First-principles data

| Crystal | Case | Functional | Remark | Result |
|---|---|---|---|---|
| bare Ru(0001) | reaction Hf(NO3)4 → HfN4O12* (with its ring open) at a full inhibitor layer of (dimethylamino)trimethylsilane (bound by SiMe3(NMe2) → SiC5H14N* + ½ H2; 1.9 per nm²), 1.57 nm² cell, gas at 10 Pa | transition-state theory on r2SCAN+rVV10 | not checked against measurements; from a constrained structure, not a true saddle; other bonds change too; the inhibitors move aside, over an unknown barrier; the rate leaves out the wait in a deeper state, so may be far too fast; the top may be a constrained point on the way into the layer; with estimated vibrations | log10 k$_{r}$ (reverse reaction, k$_{r}$ in s⁻¹) at 250 °C -23.4; log10 of the reaction probability at 250 °C 0.0 |
| native oxide of tungsten, modeled as amorphous WO$_{3}$ with 4.1 OH per nm² | reaction [C4H12NSi]H* + Hf(NMe2)4 → [C4H12NSi]Hf(NMe2)3* + HNMe2 (Hf(NMe2)4 = tetrakis(dimethylamido)hafnium) at a full inhibitor layer of bis(dimethylamino)dimethylsilane (bound by SiMe2(NMe2)2 + 2 H* → SiC4H13N* + C2H7N; 2.0 per nm²), 1.46 nm² slab cell, gas phase at 10 Pa | transition-state theory on r2SCAN+rVV10 | not checked against measurements; a structure isn't fully relaxed; from a constrained structure, not a true saddle; one patch of a glass that a learned potential made; other bonds change too; the reference layer relaxed to a lower form; with estimated vibrations | log10 k$_{r}$ (reverse reaction, k$_{r}$ in s⁻¹) at 250 °C -4.8; log10 of the reaction probability at 250 °C -16.8 |
| OH-terminated amorphous SiO$_{2}$ (4.1 OH nm⁻²) | reaction [C4H9O3P]H* + HfI4 → [C4H9O3P]HfI3* + HI at a full inhibitor layer of butylphosphonic acid (bound by BuPO3H2 + OH* → PC4H10O3* + H2O; 3.4 per nm²), 1.45 nm² slab cell, gas phase at 10 Pa | transition-state theory on ωB97M-V//r2SCAN+rVV10 | not checked against measurements; a chelated product may be lower; one patch of a glass that a learned potential made; the slab has a lower form; with estimated vibrations | log10 k$_{r}$ (reverse reaction, k$_{r}$ in s⁻¹) at 250 °C 8.9; Arrhenius desorption energy E$_{des}$ of the gaseous product, T = 250 °C 0.69 eV; log10 of the desorption rate constant of the gaseous product in s⁻¹ at 250 °C 9.5 |
| pristine Cu(111) | reaction RuO4 → RuO4* (between the inhibitors) at a full inhibitor layer of butanoic acid (bound by nPrCOOH → C4H7O2* + ½ H2; 6.1 per nm²), less one molecule per cell,, 1.48 nm² slab cell, gas phase at 10 Pa | transition-state theory on rev-vdW-DF2//r2SCAN+rVV10 | not checked against measurements; from a constrained structure, not a true saddle; the inhibitors move aside, over an unknown barrier; the top may be a constrained point on the way into the layer; with estimated vibrations | log10 k$_{r}$ (reverse reaction, k$_{r}$ in s⁻¹) at 250 °C -3.9; log10 of the reaction probability at 250 °C -1.5 |
| Cu$_{2}$O(100) with a bridging OH density of 5.6 nm⁻², as a model of the native oxide on Cu | reaction [C2H5O]* + HfCl4 → Cl* + [C2H5O]HfCl3 at a full inhibitor layer of ethanol (bound by EtOH + OH* → C2H5O* + H2O; 5.6 per nm²), 1.43 nm² slab cell, gas phase at 10 Pa | transition-state theory on HSE06-D3(BJ)//r2SCAN+rVV10 | not checked against measurements; a higher saddle may lie on the way; an unconfirmed saddle; other bonds change too; with estimated vibrations | log10 k$_{r}$ (reverse reaction, k$_{r}$ in s⁻¹) at 250 °C -3.6 |
| clean C54-TiSi$_{2}$(001) surface | reaction MoO2Cl2 → MoO2Cl* + Cl* at a full inhibitor layer of butanal (bound by butanal → C4H7O* + H*; 3.8 per nm²), less one molecule per cell,, 1.57 nm² slab cell, gas phase at 10 Pa | transition-state theory on rev-vdW-DF2//r2SCAN+rVV10 | not checked against measurements; an unconfirmed saddle; other bonds change too; the inhibitors move aside, over an unknown barrier; the slab has a lower form; with estimated vibrations | log10 k$_{r}$ (reverse reaction, k$_{r}$ in s⁻¹) at 400 °C 2.7 |
| amorphous HfO2 with 6.7 OH per nm² | reaction Hf(NEtMe)4 → HfC12H32N4(H)* (in which the surface's O-H bond parts, with what it took from the surface in brackets; Hf(NEtMe)4 = tetrakis(ethylmethylamido)hafnium) at a full inhibitor layer of acetic acid (bound by AcOH + OH* → C2H3O2* + H2O; 6.7 per nm²), less one molecule per cell,, 1.19 nm² cell, gas at 10 Pa | transition-state theory on ωB97M-V//r2SCAN+rVV10 | not checked against measurements; one patch of a glass that a learned potential made; with estimated vibrations | log10 k$_{r}$ (reverse reaction, k$_{r}$ in s⁻¹) at 250 °C -1.4 |
| m-ZrO$_{2}$($\bar{1}$11) hydroxylated with 4.5 bridging OH nm⁻² | reaction HfCp2Cl2 → Hf(C5H5)2Cl* + Cl* (HfCp2Cl2 = dichlorobis(cyclopentadienyl)hafnium), 1.33 nm² slab cell, gas phase at 10 Pa | transition-state theory on optB88-vdW//r2SCAN+rVV10 | r2SCAN+rVV10 missed its lab check on sticking probabilities | log10 k$_{r}$ (reverse reaction, k$_{r}$ in s⁻¹) at 250 °C 8.4 |